PBEsol gives tetragonal In3NaP2Te2 (P-4m2, No. 115) (remark: without LO-TO splitting) a highest phonon wavenumber at q = 0 (without LO–TO splitting) of 305 1/cm.

PBEsol predicts that hexagonal CoMnGe (+1.6% biaxial strain in the (10-10) plane) has a softest optical mode frequency at q = 0 (negative if unstable) of 100.8 1/cm.

PBEsol gives tetragonal SnPbSe2 (P4/mmm, No. 123) (+0.8% biaxial strain in the (001) plane) a volume of 27.8 A^3/atom.

PBEsol gives HgSnSe (P3m1) an a-axis length of 4.117 Å, a unit-cell parameter c of 5.340 Å, a density of 8.437 g/cm³, an average nearest-neighbor distance of 2.907 Å and an average bond length from Hg to its 6 closest atoms of 3.037 Å.

rVV10 predicts that trigonal HfSSe (P3m1, No. 156) (-0.8% biaxial strain in the (0001) plane) (remark: without LO-TO splitting) has a highest phonon wavenumber at q = 0 (without LO–TO splitting) of 313 1/cm.

PBEsol gives orthorhombic Cu5AuAg2 (Cmmm, No. 65) a bulk modulus of 154 GPa.

r2SCAN predicts that monoclinic Ni3CoLa4Ca2 (Cm, No. 8) has a softest optical mode frequency at q = 0 (negative if unstable) of 44.21 1/cm.

LDA gives trigonal BaLi2Se2 (P-3m1, No. 164) (on the lattice of Li2BaS2) a computed min. direct gap of 2.446 eV.

HSE06 gives monoclinic MoTi2C (C2/m, No. 12) (on the lattice of Ti2NbC) (remark: without LO-TO splitting) a highest phonon wavenumber at q = 0 (without LO–TO splitting) of 639 1/cm.

PBEsol gives monoclinic ZnSn2MgTe4 (C2/m, No. 12) a volume of 27.6 A^3/atom.

PBEsol gives orthorhombic Hg4MgSTe4 (Imm2, No. 44) (-2% uniaxial strain along [001]) a volume of 31.8 A^3/atom.

r2SCAN gives hexagonal In3Ru2Ta3 (P-62m, No. 189) a DOS within ~0.2 eV of EF of 0.397 states/eV per atom.